DFT results

SevenNet-0 (machine-learned potential) gives Ga2AlNSb2 (space group P3m1) a volume per atom of 23 A^3/atom.

rev-vdW-DF2 gives CdSc2S4 (space group R-3m) (remark: doubtful) a reciprocal of the direction-averaged inverse hole effective mass of 0.955 m_0.

DFT-r2SCAN predicts that Ni2Cu7 (space group Immm) has a DOS within ~0.2 eV of E_F of 0.627 states/eV per atom.

DFT-PBEsol gives Co8Fe4GaSi3 (space group Pm-3m) a DOS within ~0.4 eV of E_F of 1.057 states/eV per atom, a spin polarization around the Fermi energy of -65.75 % and a maximum local spin moment of 2.716 Bohr magnetons.

PBE0-1/3 predicts that CaCdC2O6 (space group R-3) has a calculated smallest direct gap of 7.989 eV and a median optical transition energy of 14.98 eV.

DFT-PBEsol predicts that Ga8P7Sb (space group I-42m) has a reciprocal of the direction-averaged inverse hole effective mass of 0.194 m_0.

GLLB-SC gives GeSSe (space group I212121) a calculated VBM–CBM gap of 3.2 eV.

DFT-PBEsol predicts that LaPd6As (space group P4/mmm) (remark: without LO-TO splitting) has a highest optical phonon frequency at Γ of 194 cm^-1.